Simulation summary

Q: What does DFT-PBE give for BAl3N2P2 (Pm)?
A: The S-wave velocity of the polycrystalline material is 5.029 km s⁻¹ and the Debye characteristic temperature from elastic data is 703.7 K.

Q: What does DFT-PBEsol give for cubic YSb (F-43m, cubic)?
A: The S-wave velocity of the polycrystalline material is 0.716 km s⁻¹ and the Debye characteristic temperature from elastic data is 70.97 K.

Task: estimate the DFT-PBEsol result for monoclinic Al2GaAs3 (Cm, monoclinic) (ordered Cm structure with 39% unlike-atom pairs).
Answer: S-wave velocity of the polycrystalline material 3.089 km s⁻¹ and Debye characteristic temperature from elastic data 359.7 K

Task: estimate the DFT-PBEsol result for cubic NbFeBa2O6 (Fm-3m, cubic).
Answer: S-wave velocity of the polycrystalline material 2.994 km s⁻¹ and Debye characteristic temperature from elastic data 423.7 K

Q: What does PET-OMAD-S (machine-learned potential) give for CuAu-ordered InGaSb2 (P-4m2)?
A: The S-wave velocity of the polycrystalline material is 2.007 km s⁻¹ and the Debye characteristic temperature from elastic data is 210.6 K.

Q: What does PBEsol+U give for orthorhombic FePI (Pmn21, orthorhombic)?
A: The S-wave velocity of the polycrystalline material is 3.284 km s⁻¹ and the Debye characteristic temperature from elastic data is 415.5 K.

Q: What does DFT-PBE give for orthorhombic VTiSi2 (Pmmm, orthorhombic)?
A: The S-wave velocity of the polycrystalline material is 3.501 km s⁻¹ and the Debye characteristic temperature from elastic data is 487.2 K.

Q: What does vdW-DF-cx give for orthorhombic Zn2CuNi (Pmmm, orthorhombic)?
A: The S-wave velocity of the polycrystalline material is 2.117 km s⁻¹ and the Debye characteristic temperature from elastic data is 311.0 K.

Task: estimate the DFT-r2SCAN result for fcc Cu.
Answer: S-wave velocity of the polycrystalline material 2.511 km s⁻¹ and Debye characteristic temperature from elastic data 372.6 K
Experiment gives Cu (Fm-3m) a transverse speed of sound of 2270 m/s (298 K, rolled) and a Debye temperature of 342 K (value at absolute zero).

Q: What does DFT-PBEsol give for tetragonal Al2GaP3 (I-4m2, tetragonal)?
A: The S-wave velocity of the polycrystalline material is 4.034 km s⁻¹ and the Debye characteristic temperature from elastic data is 489.2 K.

Q: What does DFT-r2SCAN give for tetragonal Ga4InAs5 (I-4, tetragonal)?
A: The S-wave velocity of the polycrystalline material is 2.836 km s⁻¹ and the Debye characteristic temperature from elastic data is 325.7 K.

Task: estimate the DFT-PBEsol result for GaAl3Sb2As2 (Amm2).
Answer: S-wave velocity of the polycrystalline material 2.785 km s⁻¹ and Debye characteristic temperature from elastic data 311.7 K